{"formula": "triclinic Cr2 F6 Li1", "sg": "P1", "xc": "r2SCAN+U fit to orders, mean field", "mean-field Curie temperature from energy mapping [K]": 65}
{"formula": "monoclinic Ag2 Ba1 Pb1 S3", "sg": "P21/m", "xc": "HSE06 hybrid DFT", "computed direct gap E_g^dir [eV]": 2.11, "density ρ [g/cc]": 6.20, "energy relative to competing phases [meV/atom]": 34}
{"formula": "tetragonal Be1 Ni6 V1", "sg": "P4/mmm", "xc": "r2SCAN meta-GGA", "density ρ [g/cc]": 8.31, "energy relative to competing phases [meV/atom]": 12, "crystal binding energy relative to isolated atoms [eV per atom]": 4.76, "DOS at the Fermi level [per eV per atom]": 0.54}
{"formula": "AgCuSe", "sg": "Cmcm", "xc": "r2SCAN+rVV10", "formation energy [eV per atom]": -0.1}